Simulation summary

Compound & Space group & Case & Functional & Remark & Anisotropic component (A∥ − A$_{iso}$)/2 of the ⁹¹Zr hyperfine tensor [MHz] \\
\hline
m-zirconium oxide & - & hafnium–aluminum complex ($\mathrm{Hf_{Zr}}$–$\mathrm{Al_{Zr}}$), charge 0, spin 1/2, about C1 symmetry, nucleus: Zr with 7 O at 2.05 to 2.32 Å, 2.32 Å from the atom with the most spin & DD-PBE0 on HSE06 geometries & a lower, rearranged state exists; the isotropic part lacks core polarization & 0.54 \\
HfZrO4 & Pc & Al on Hf's site next to W on Hf's site, polar orthorhombic phase, Hf and Zr in alternate (001) planes, charge -2, spin 3/2, about C1 symmetry, nucleus: Zr with 7 O at 2.05 to 2.29 Å, 3.42 Å from the atom with the most spin & DD-PBE0 on HSE06 geometries & hardly checked against measurements for such a metal; the isotropic part lacks core polarization & -0.31 \\